Computed values

formula  system  theory  remark  formation energy with respect to the stoichiometric interface and N2 at 0 K, without corrections [eV per N added]
a shorted capacitor of polar (Pca21) Hf0.5Zr0.5O2 (111) between Ir(111) electrodes  6 cation planes thick, ordered alloy, fcc Ir strained to fit the film, abrupt single-domain model, polarization counted from cubic fluorite, with 1/2 N added for each outermost cation at its top interface, polarized toward the top interface  RPBE on r2SCAN+rVV10 geometries  not checked against measurements; includes any change in the interface's reconstruction  0.67